Task: estimate the DFT-r2SCAN result for the (010) surface of TiSi39C40 in Pmm2.
Answer: surface energy 2.95 J/m2

Task: estimate the DFT-r2SCAN result for the (10-14) facet of PtCu6 in R-3m, rhombohedral.
Answer: surface energy 1.73 J/m2

Q: What does DFT-PBEsol give for the (101) facet of Zr3Os2AuSb3 in Imm2, orthorhombic (remark: may be polar)?
A: The surface energy is 1.59 J/m2.

Task: estimate the DFT-r2SCAN result for the (100) surface of Be5O5H in Cm.
Answer: surface energy 0.79 J/m2

Q: What does r2SCAN+rVV10 give for the (0001) facet of WAs2Te2 in R3m, rhombohedral?
A: The surface energy is 0.17 J/m2.

Task: estimate the DFT-r2SCAN result for the (20-21) facet of TbGa3 in P6_3/mmc, hexagonal.
Answer: surface energy 1.07 J/m2

Task: estimate the DFT-r2SCAN result for the (102) facet of CsPd2P2 in I4/mmm, tetragonal.
Answer: surface energy 0.47 J/m2

Q: What does DFT-r2SCAN give for the (114) surface of Y2Au6Cd in I4/mmm?
A: The surface energy is 0.98 J/m2.

Q: What does DFT-r2SCAN give for the (100) surface of Li2Ba2(SO4)3 in P213 (remark: perhaps lowered by a distortion)?
A: The surface energy is 0.44 J/m2.

Task: estimate the r2SCAN+rVV10 result for the (103) facet of AgCuMgGeTe4 in I-4, tetragonal.
Answer: surface energy 0.49 J/m2

Q: What does DFT-r2SCAN give for the (11-20) facet of ordered Ge0.125Si0.875C in P3m1, trigonal?
A: The surface energy is 2.75 J/m2.

Task: estimate the DFT-r2SCAN result for the (31-1) facet of Li2Mn2N3 in C2/m, monoclinic.
Answer: surface energy 0.82 J/m2